{"formula": "ZrTiMo4N6", "sg": "P-3m1", "xc": "GGA-PBEsol", "heat of formation [eV per atom]": -0.96}